Simulation summary

According to ωB97X-D3(BJ), the product complex of the gas-phase protolysis Ir(acac)(CO)2 + HBr → IrBr(CO)2 + Hacac (singlet; Hacac: acetylacetone (enol), acac: acetylacetonate) has an entropy minus the summed entropies of the isolated reactants, all at 1 bar and 298 K of -128.6 J/(mol K) and a sum of Hirshfeld charges on the atoms of the first reactant of 0.14 e. According to HISS, a Ga vacancy with added 2 H near the interface of amorphous Al2O3 on amorphous InGaZnO4 (2.2 Å into the amorphous InGaZnO4 from interface 1) (remark: one site in one model; includes a wider rearrangement of the stack; not checked against measurements) has a passivation reaction energy referenced to H2 molecules, with the Fermi level at mid-gap of amorphous InGaZnO4 (negative = exothermic) of -4.25 eV. According to RPBE//r²SCAN+rVV10, the etch step Cl2(g) → Cl (held as an anion, near the surface but with no covalent bond to it) + Cl (on the site's own Ge and its neighbour Si), with the surface's Ge-Si (the named bond) parted (the first reaction of Cl2 near the Ge-Si dimer bond of (*Si)2(*SiCl)GeCl) on Si0.5Ge0.5(100) (2×1) reconstruction with one Cl on each atom of the dimers (near the site: one Si atom starts bonded to Cl at 2.04, Ge at 2.38, Ge at 2.39, Ge at 2.46 Å, 1.22 nm² cell) (remark: not checked against measurements; one random arrangement of the alloy) has an adsorption energy E_ads prior to reaction, with negative values for exothermic adsorption of 0.12 eV and a reaction energy relative to the separated reactants of 0.72 eV. According to r²SCAN+rVV10, the band of the symmetric C-H stretch of CH3 bonded to C (6 modes per cell) at the reacting site after the step O-H* + Hf(OiPr)4 → O-Hf(OiPr)3* + iPrOH on α-cristobalite SiO2(101) with 4.9 single silanols per nm² (1.6 nm² cell) (remark: such values missed their lab check in r2SCAN+rVV10; the product may have lower forms) has a harmonic band position averaged over modes with intensities as weights of 3013 cm^-1, a band position with Morse anharmonic correction of 2884 cm^-1 and a harmonic vibrational frequency upon H-to-D isotopic substitution of 2165 cm^-1. According to RPBE ΔSCF on r²SCAN+rVV10 geometries, a surface Ti atom (bonded to 3 O and H, and to Cl of the adsorbate; 0.6 Å above the adsorbate-free surface's top heavy atom) beside intact adsorbed TaCl5 on TiN(111) with a mixed O/OH termination (O:OH = 2:1) filling all sites of the next N layer (coverage 1.08 per nm²) (remark: its lab check passed, but had no case like this; an idealized termination; its calibration, in a metal, may not carry over; a bond of the surface opens) has a Ti 2p3/2 BE (vs. EF, one-point calibration to experiment) of 455.79 eV. According to PBEsol ΔSCF on r²SCAN+rVV10 geometries, a Si atom (in C8H20N2Si; bonded to 2 N, and to O and Ru of the surface) of reacted SiH2(NHtBu)2 (split into C8H20N2Si (on O and Ru) and 2 × H (on Ru)) on O-precovered Ru(0001) (0.25 ML, hcp sites, 2×2) (coverage 0.57 per nm²) (remark: not checked against measurements; other products may be lower) has a core-level Si 2p3/2 binding-energy shift (relative to Si bonded to 2 H and 2 N in gaseous SiH2(NHtBu)2, after adding the adsorbate-free surface's work function) of -0.40 eV. According to DD-RSH-CAM, iridium at the aluminum position (Ir_Al) in ordered Ga0.25Al0.75P (space group P-43m) (an ordered alloy) has a zero-phonon line for electron capture in charge state +1 of 1.48 eV, a relaxation energy for electron capture in charge state +1 of 0.20 eV, a mean phonon energy ħω for electron capture at q = +1 of 35 meV, a lower bound on the Huang–Rhys factor S for electron capture in charge state +1 of 5.6, a classical barrier height Eb for radiationless electron capture at defect charge +1 of 2.12 eV and a luminescence band maximum for radiative capture of an electron by the defect with charge +1 of 1.29 eV. At the r²SCAN+rVV10 level, the reaction Zr-O + HBr → Zr-Br + H-O of one molecule with one Zr-O bond in ZrO2 (amorphous) (at one 2.38 Å bond picked as typical, with the attacked Zr bonded to 6 O, and the leaving O to 4 Zr at angles of 86°, 92° and 92° to the bond, in the product) (remark: a learned potential made the glass; other bonds change too; the molecule falls apart with no barrier) shows a leaving-group distance d(Zr–O_lg) at the attacked Zr of 3.28 angstrom, a Zr–Br distance (attacked atom to the molecule's Br) of 2.74 angstrom, a Br(molecule)–H(transferred) distance of 2.57 angstrom and a distance of the transferred hydrogen atom from the leaving oxygen atom of 0.97 angstrom. At the r²SCAN with a full core hole level, an O atom (of a hydroxyl; neighbours Ga at 1.93 Å (which has 5 O), In at 2.41 Å (7 O); H at 0.971 Å; 0.97 Å from the defect) at interstitial H (charge +1; as a hydroxyl; nearest metals Ga at 2.3 Å, In at 2.7 Å, Ga at 3.1 Å, In at 3.3 Å and Ga at 3.3 Å) in amorphous In-Ga oxide (In:Ga = 1:2) (1 eV broadening, energy scale calibrated to ZnO's measured peak) (remark: not checked against measurements; a learned potential made the glass) shows an absolute height of the 1st of 3 peaks in the oxygen K-edge absorption spectrum of 1.69 Mb, an O K-edge XAS intensity at the top of peak 2 of 3 (as a cross section) of 0.94 Mb and a peak absorption cross section σ_peak at the oxygen K edge (3rd peak out of 3) of 0.47 Mb. According to HSE06 ΔSCF on r²SCAN geometries, Ta on Hf's site next to interstitial N in monoclinic HfO2 (space group P21/c) (charge 0, on the O site with 3 Hf at 2.04 to 2.14 Å, atom: N with 1 O at 1.49 Å, 1 Ta at 2.04 Å and 2 Hf at 2.16 to 2.22 Å, part of the defect) (remark: such values missed their lab check) has a N 1s XPS chemical shift vs. N on the O site (q = -1) of 2.76 eV. According to PW6B95-D3(BJ)//ωB97X-D3(BJ), the pre-abstraction complex for Si(OCH3)4 + O → Si(OCH2)(OCH3)3 + OH (gas phase) (triplet) (remark: not checked against measurements) has a ΔH(298 K) relative to separated reactants of -9.9 kJ/mol. According to DFT-PBEsol, the band of the Ge-H stretch of GeH bonded to three Ge (the lower in wavenumber of 2 such; 2 modes per cell) at the reacting site after the step Ge-H* + SiMe3(NMe2) → Ge-SiMe3* + HNMe2 on Ge(111), with one H on each top Ge atom (1.2 nm² cell) (remark: not checked against measurements; the product may have lower forms) has a per-cell infrared absorption intensity for light polarized normal to the surface of 33 km/mol. At the DFT-r2SCAN level, H_i at the 30° Zn-core Shockley partial in ZnTe (space group F-43m) (Burgers vector 1/6⟨112⟩, line along ⟨110⟩, glide plane (111), core structure: glide set, unreconstructed, one defect per 17.3 Å of line) (remark: this method missed its lab check in Si; includes the potential of a charged line, which depends on the cell) shows a defect–dislocation binding energy at midgap EF, q = -1 at the core and q = +1 in the bulk, positive for attraction of 2.14 eV and a dislocation binding energy of the defect with charge -1, positive if attractive of 1.99 eV. At the r²SCAN on HSE06 geometries level, S on C's site next to interstitial O in 4H-SiC (space group P63mc) (4H polytype, charge +1, spin 1/2, on the quasi-cubic site of C, about C1 symmetry, nucleus: Si with 4 C at 1.81 to 1.89 Å, 1.81 Å from the atom with the most spin) (remark: this charge is never the stable one) shows a ∫(ρ↑ − ρ↓) dV over the atom's Voronoi cell of 0.013 electrons. According to r²SCAN with HSE06 band edges, silicon at the arsenic position (Si_As) in ordered Ga0.875Al0.125As (space group F-43m) (an ordered alloy, on the 16e site with 4 Ga neighbours at a mean 2.46 Å, with the pure elements as reservoirs) (remark: not checked against measurements) has a defect formation enthalpy with the Fermi energy at midgap of 1.19 eV and a favored charge state for the Fermi level at the gap center of -1 e. According to r²SCAN+rVV10, a near-interface Ge dangling bond with three Ge–Si back bonds in the SiO2/unstrained Si0.75Ge0.25(001) system (0.5 Å into the Si0.75Ge0.25 from interface 2, total charge 0, reaction: Ge• + NH3 → Ge-NH2 + H) (remark: one path at one site in one model; the bonds that change differ from those named; the released atom ends up bonded, not free; the products have a lower arrangement; not checked against measurements) has a reverse barrier of 0.40 eV.